DFT results

Task: estimate the r²SCAN result for ZrMgAs$_2$ (space group P6$_3$mc, hexagonal).
Answer: highest zone-centre vibrational wavenumber excluding the longitudinal-optical (LO) shift 286 cm⁻¹